{"compound": "monoclinic LaScBr4Cl2", "space_group": "Pm", "method": "r2SCAN meta-GGA", "volume [Å³ per atom]": 32}
{"compound": "monoclinic Sc3AlO6 (scandium aluminum oxide)", "space_group": "Cm", "method": "MACE-MPA-0 (machine-learned potential)", "shear modulus (Hill average) [GPa]": 54.69, "Young's modulus (Hill average) [GPa]": 144.7, "Poisson's ratio (Hill average)": 0.322, "longitudinal speed of sound in a polycrystal [km/s]": 7.769, "transverse speed of sound in a polycrystal [km/s]": 3.978, "elastic Debye temperature [K]": 573.4}
{"compound": "In5AlN4P2", "space_group": "Cm", "system": "+2.4% uniaxial strain along [100]", "method": "DFT (PBE)", "lattice constant a [Å]": 14.13, "lattice constant b [Å]": 3.649, "lattice constant c [Å]": 8.787, "density [g/cm³]": 5.493, "mean distance to the nearest neighbour [Å]": 2.177, "shortest distance from Al to its first shell of neighbours [Å]": 1.894}
{"compound": "dhcp Pd", "space_group": "P63/mmc", "method": "DFT (PBEsol)", "density of states within about 0.2 eV of the Fermi level [states/eV per atom]": 2.174, "mean Fermi velocity [10⁵ m/s]": 2.367, "energy relative to the fcc structure [meV/atom]": 12.20}
{"compound": "monoclinic Co2PtNiSi4 (cobalt platinum nickel silicide)", "space_group": "Pm", "method": "DFT (PBEsol)", "volume [Å³ per atom]": 12}
{"compound": "orthorhombic Pb2ZrHfO6 (lead zirconium hafnium oxide)", "space_group": "Amm2", "method": "MACE-MPA-0 (machine-learned potential)", "remark": "without LO-TO splitting", "highest zone-center phonon frequency [cm⁻¹]": 697}
{"compound": "trigonal AuInSe2 (gold indium selenide)", "space_group": "P3m1", "method": "PET-MAD-S 1.6 (machine-learned potential)", "volume [Å³ per atom]": 28}
{"compound": "orthorhombic GeSi5", "space_group": "Imm2", "method": "DFT (PBEsol)", "lattice constant a [Å]": 3.874, "lattice constant b [Å]": 11.62, "lattice constant c [Å]": 5.478, "density [g/cm³]": 2.870, "mean distance to the nearest neighbour [Å]": 2.361}